DFT results

crystal & system & theory & remark & result \\
\hline
hydroxylated α-Al$_2$O$_3$(0001) surface with 15.3 nm⁻² of bridging OH & reaction O-SiH2(NHtBu)* + H2O → O-SiH2(OH)* + tBuNH2 (co-reactant's ligand exchange; following O-H* + SiH2(NHtBu)2 → O-SiH2(NHtBu)* + tBuNH2; the grafted Si is bonded to one O of the surface), 1.37 nm² supercell & r2SCAN+rVV10 & - & calculated gap between the highest occupied and lowest unoccupied levels of the unreacted thin slab (surface states included) 4.91 eV; calculated thin-slab band gap including surface states after the reaction and removal of any gaseous product 5.23 eV \\
α-cristobalite SiO2(101) with 4.9 single silanols per nm² & reaction O-AlBr2* + H2O → O-AlBr(OH)* + HBr (co-reactant's ligand exchange; following O-H* + AlBr3 → O-AlBr2* + HBr; the grafted Al is bonded to one O and one OH of the surface), 1.63 nm² cell & HSE06-D3(BJ)//r2SCAN+rVV10 & the saddle covers only part of the step & calculated E$_{gap}$ (thin slab, incl. surface states, TS) 5.56 eV \\
Si(110), with one H on each top Si atom & etch step (*Si)SiCl3 → *SiCl + SiCl2(g) (SiCl2 leaving; once the site has reacted with 2 HCl), 1.25 nm² cell & HSE06-D3(BJ)//r2SCAN+rVV10 & its k-points omit Γ, so the gap may be too wide; other bonds change too & calculated electronic gap of the thin slab model at the TS geometry, counting surface states 2.15 eV \\
H-terminated Ge(111) (one H per surface Ge atom) & etch step (*Ge)3GeCl + HCl(g) → (*Ge)2GeCl2 + *GeH (HCl breaking the Ge-Ge back bond), 1.25 nm² surface cell & HSE06-D3(BJ)//r2SCAN+rVV10 & its k-points omit Γ, so the gap may be too wide & calculated gap between the highest occupied and lowest unoccupied levels of the thin slab before reaction, including surface states 1.82 eV; slab HOMO energy vs. vacuum before the reaction step -5.17 eV; vacuum-referenced lowest unoccupied eigenvalue of the slab prior to the step -3.35 eV; calculated electronic gap of the thin slab model at the TS geometry, counting surface states 1.50 eV; calculated gap between the highest occupied and lowest unoccupied levels of the thin slab with adsorbed products, including surface states 1.87 eV \\
β-Si$_3$N$_4$(0001) slab covered with 6.0 F/nm² and 6.0 NH/nm² & etch step (*N)2SiF2 + HF(g) + NH3(g) → (*N)SiF3 + *NH + NH3(g) (HF breaking the Si-N back bond, with NH3 as the proton's relay; once the site has reacted with 1 HF; the site also has a dative bond to *NH2), 1.50 nm² surface cell & HSE06-D3(BJ)//r2SCAN+rVV10 & one edge is a state of the slab's back & calculated gap between the highest occupied and lowest unoccupied levels of the thin slab before reaction, including surface states 5.00 eV; slab HOMO energy vs. vacuum before the reaction step -7.13 eV; vacuum-referenced lowest unoccupied eigenvalue of the slab prior to the step -2.13 eV; calculated electronic gap of the thin slab model at the TS geometry, counting surface states 4.93 eV \\
otherwise hydrogen-covered AlN(0001) surface & reaction H2O(g) + C2H5* → OH* + C2H6(g) (exchange with a surface group; the molecule's H atom bonds to the surface group's C atom, and the rest of the molecule stays on the surface) at a surface Al atom, H on three top atoms in four, a neighbouring Al bears H, 1.00 nm² cell & HSE06-D3(BJ)//r2SCAN+rVV10 & its k-points omit Γ, so the gap may be too wide; the surface rearranged as it relaxed & calculated gap between the highest occupied and lowest unoccupied levels of the unreacted thin slab (surface states included) 4.79 eV; slab HOMO energy vs. vacuum before reaction -7.87 eV; lowest unoccupied eigenvalue of the slab prior to the step (E$_{vac}$ = 0) -3.08 eV; calculated E$_{gap}$ (thin slab, incl. surface states, TS) 5.07 eV; calculated thin-slab band gap including surface states after the reaction and removal of any gaseous product 4.97 eV; highest occupied level of the slab relative to the vacuum level after the reaction and removal of any gaseous product -8.20 eV \\
(2×1) Si$_{0.5}$Ge$_{0.5}$(100) with one hydrogen atom chemisorbed on each atom of the surface dimers & etch step (*Ge)(*Si)GeH2 + H(g) → (*Si)GeH3 + *Ge• (H• breaking the Ge-Ge back bond; once the site has reacted with 1 H2), at a site with one Ge that starts bonded to H at 1.53, H at 1.54, Si at 2.39 and Ge at 2.43 Å, whose 2.43 Å bond breaks, 1.22 nm² cell & HSE06-D3(BJ)//r2SCAN+rVV10 & its k-points omit Γ, so the gap may be too wide; one random arrangement of the alloy & calculated gap between the highest occupied and lowest unoccupied levels of the thin slab before reaction, including surface states 2.15 eV; slab HOMO energy vs. vacuum before the reaction step -5.27 eV; vacuum-referenced lowest unoccupied eigenvalue of the slab prior to the step -3.12 eV; calculated gap between the highest occupied and lowest unoccupied levels of the thin slab with adsorbed products, including surface states 1.03 eV \\
(10$\bar{1}$0) face of GaN with one F adsorbed on each topmost Ga site and one H on each topmost N site & etch step *GaF + *NH + HF(g) + H2O(g) → *GaF-F + *NH-H + H2O(g) (HF splitting its H-F bond over GaF and NH, with H2O as the proton's relay), 0.99 nm² surface cell & HSE06-D3(BJ)//r2SCAN+rVV10 & - & calculated gap between the highest occupied and lowest unoccupied levels of the thin slab before reaction, including surface states 3.86 eV; slab HOMO energy vs. vacuum before the reaction step -8.71 eV; vacuum-referenced lowest unoccupied eigenvalue of the slab prior to the step -4.86 eV; calculated thin-slab band gap including surface states after the reaction step and removal of any gaseous product 3.86 eV; highest occupied energy level of the slab relative to vacuum after the reaction step and removal of any gaseous product -9.00 eV; position of the slab's lowest empty electronic level after the step and loss of any gaseous product (vacuum level set to zero) -5.13 eV \\
AlAs(110) slab, otherwise clean & reaction SH* → S* + H* (decomposition of an adsorbed fragment; the group's H moves to a surface As atom that is three or more bonds from its site, and its S atom bonds to a surface Al atom that is two bonds from its site) at two bonded surface atoms (Al-SH and As-H), 1.36 nm² supercell & HSE06-D3(BJ)//r2SCAN+rVV10 & its k-points omit Γ, so the gap may be too wide; the saddle covers only part of the step & calculated E$_{gap}$ (thin slab, incl. surface states, TS) 2.25 eV \\
unpassivated β-Ga$_2$O$_3$ (010) surface & etch step CH3F(g) → CH3 (on 1 O) + F (on 2 Ga), with the surface's Ga-O parted (CH3F breaking its C-F bond), 1.37 nm² surface cell & HSE06-D3(BJ)//r2SCAN+rVV10 & the surface is metastable, as it has a lower form & calculated gap between the highest occupied and lowest unoccupied levels of the thin slab before reaction, including surface states 3.06 eV; slab HOMO energy vs. vacuum before the reaction step -7.21 eV; vacuum-referenced lowest unoccupied eigenvalue of the slab prior to the step -4.16 eV; calculated electronic gap of the thin slab model at the TS geometry, counting surface states 1.80 eV; calculated gap between the highest occupied and lowest unoccupied levels of the thin slab with adsorbed products, including surface states 3.05 eV \\
GaP(110) slab, otherwise clean & reaction C2H5* + H* → C2H6(g) (recombinative desorption) at two bonded surface atoms (Ga-C2H5 and P-H), 1.25 nm² supercell & r2SCAN+rVV10 & its k-points omit Γ, so the gap may be too wide & calculated gap between the highest occupied and lowest unoccupied levels of the unreacted thin slab (surface states included) 1.89 eV; calculated E$_{gap}$ (thin slab, incl. surface states, TS) 1.91 eV; calculated thin-slab band gap including surface states after the reaction and removal of any gaseous product 1.88 eV \\
bare monoclinic HfO$_2$($\bar{1}$11) & reaction SiH3(NiPr2) → SiH3* + NiPr2* (dissociative adsorption), 1.31 nm² supercell & HSE06-D3(BJ)//r2SCAN+rVV10 & - & calculated gap between the highest occupied and lowest unoccupied levels of the unreacted thin slab (surface states included) 5.62 eV; slab HOMO energy vs. vacuum before reaction -7.55 eV; lowest unoccupied eigenvalue of the slab prior to the step (E$_{vac}$ = 0) -1.94 eV; calculated E$_{gap}$ (thin slab, incl. surface states, TS) 3.71 eV; calculated gap between the highest occupied and lowest unoccupied levels of the thin slab bearing the adsorbed products (surface states included) 3.61 eV \\